Formula	Symmetry	Functional	Incompressibility [GPa]
ordered Ta0.2Nb0.8N	C2/m, No. 12	MACE-MPA-0 (machine-learned potential)	288
ordered AlAs0.5Sb0.5	P3m1, No. 156	MACE-MPA-0 (machine-learned potential)	62
SnGe	F-43m	PET-OMAD-S (machine-learned potential)	49
cubic titanium monoxide	-	DFT-r2SCAN	245
magnesium silicon arsenide	Pna2_1, No. 33	SevenNet-l3i5 (machine-learned potential)	58
KScSn2O6	P4/mmm	CHGNet 0.3.0 (machine-learned potential)	162
ScSbO4	I-4, No. 82	revPBE+D3(BJ)-ATM	8
ordered W0.25Mo0.75S2	Imm2, No. 44	PET-OMat-S+D3(BJ) (machine-learned potential)	59